Simulation summary

r2SCAN gives IrSrF6 (Fm-3m) a hull distance of 47 meV atom⁻¹, an E_coh per atom of 4.41 eV per atom, a theoretical density of 4.00 g/cm3 and a formation energy per atom including spin-orbit coupling of -2.666 eV per atom.